Computed values

bare ruthenium (0001) substrate, band of the bend of CH bonded to two C and Ru (the 6th highest in wavenumber of 7 such; 3 modes per cell) at the reacting site after the step C5H5* → C5H4* + H* (earlier: Cp is adsorbed alone), slab model with a cell area of 1.0 nm² by r2SCAN+rVV10 (remark: not checked against measurements; the product may have lower forms) -> infrared intensity (per cell, field normal to the surface) 25 km/mol
otherwise H-saturated Si(111) surface, band of the Si-H stretch of SiH3 bonded to Si (one mode per cell) at the reacting site after the step Si2H6(g) → Si2H5* + H* (at two neighbouring top atoms (bare Si and bare Si)), slab model with a cell area of 1.2 nm² by rev-vdW-DF2 (remark: not checked against measurements; the product may have lower forms) -> infrared intensity (per cell, field normal to the surface) 28 km/mol
(101) surface of α-cristobalite SiO2 with 4.9 Q³ silanols/nm², band of the bend of OH bonded to Si (the lower in wavenumber of 2 such; one mode per cell) at the reacting site after the step O-H* + SiMe2(NMe2)2 → O-SiMe2(NMe2)* + HNMe2, slab model with a cell area of 1.6 nm² by PBEsol (remark: not checked against measurements; the product may have lower forms) -> infrared intensity (per cell, field normal to the surface) 19 km/mol
β-Si3N4(0001) with 6.0 NH2 and 6.0 NH per nm², band of the symmetric N-H stretch of weakly hydrogen-bonded NH2 bonded to Hf and Si (the lower in wavenumber of 2 such; one mode per cell) at the reacting site before the step N-HfCl(NH2)2* + NH3 → N-Hf(NH2)3* + HCl (earlier: HfCl4 binds at N-H and loses Cl as HCl, then NH3 replaces the grafted group's Cl with NH2, releasing HCl (twice)), 1.5 nm² cell by PBEsol (remark: not checked against measurements; rough, from few k-points) -> infrared intensity (per cell, summed over both in-plane directions) 24 km/mol
Mo(110) with 0.5 ML O in threefold hollows, (2×1), band of the in-plane vibration of H bonded to three Mo (mixed with the up-and-down vibration of H bonded to three Mo; the higher in wavenumber of 2 such; 2 modes per cell) at the reacting site after the step H2 → H* + H* (H2 dissociates at a bond to H), slab model with a cell area of 1.1 nm² by r2SCAN+rVV10 (remark: not checked against measurements; the product may have lower forms) -> infrared intensity (per cell, field normal to the surface) 2.1 km/mol
hydroxyl-terminated α-Al2O3(0001) (15.3 μ-OH/nm²), band of the O-H stretch of OH bonded to two Al (the lower in wavenumber of 2 such; 2 modes per cell) at the reacting site before the step O-H* + HfBr4 → O-HfBr3* + HBr, slab model with a cell area of 1.4 nm² by r2SCAN+rVV10 (remark: not checked against measurements) -> infrared intensity (per cell, field normal to the surface) 16 km/mol
hydroxylated monoclinic HfO2(-111), with 2.3 terminal OH and 2.3 bridging OH per nm², band of the skeletal bend at Mo bonded to three Cl and three O (mixed with the skeletal bend at Hf bonded to Cl and six O; one mode per cell) at the reacting site after the step O-H* + MoOCl4 → O-MoOCl3* + HCl, 1.3 nm² cell by PBEsol (remark: not checked against measurements; other bonds also changed, which the equation doesn't show; the product may have lower forms) -> infrared intensity (per cell, field normal to the surface) 0.7 km/mol
fully passivated Ge(100)-2×1 with one SH on each dimer atom along one side of the row and one H on each along the other, band of the Ge-S stretch of SH bonded to Ge (2 modes per cell) at the reacting site after the step S-H* + Hf(NMe2)4 → S-Hf(NMe2)3* + HNMe2, slab model with a cell area of 1.3 nm² by PBEsol (remark: not checked against measurements; the product may have lower forms) -> infrared intensity (per cell, field normal to the surface) 2.3 km/mol
amorphous InGaZnO4 with 6.9 OH per nm², band of the Al-O stretch of O bonded to Al, Ga and Zn (mixed with the skeletal bend at Ga bonded to five O; one mode per cell) at the reacting site before the step O-AlMe(OiPr)* + H2O → O-Al(OH)(OiPr)* + CH4 (earlier: AlMe2(OiPr) monomer binds at O-H and loses Me as CH4), 1.2 nm² cell by rev-vdW-DF2 (remark: not checked against measurements; one small patch, and a learned potential made the glass) -> infrared intensity (per cell, field normal to the surface) 61 km/mol
Si0.5Ge0.5(100), with OH on each dimer's Si and H on its Ge, on alternate sides of the row, band of the skeletal bend at Mo bonded to Cl and three O (one mode per cell) at the reacting site after the step O-H* + MoO2Cl2 → O-MoO2Cl* + HCl, 1.2 nm² cell by r2SCAN+rVV10 (remark: not checked against measurements; one random arrangement of the alloy; the product may have lower forms) -> infrared intensity (per cell, field normal to the surface) 0.1 km/mol
bare iridium (111) substrate, band of the bend of SiH bonded to Cl and two Ir (the lower in wavenumber of 2 such; one mode per cell) at the reacting site before the step SiH2Cl* → SiH2* + Cl* (earlier: SiH2Cl2 dissociates at its bond to Cl), slab model with a cell area of 1.0 nm² by r2SCAN+rVV10 (remark: not checked against measurements; one H had left the Si atom beforehand, which the equation doesn't show) -> infrared intensity (per cell, field normal to the surface) 1.7 km/mol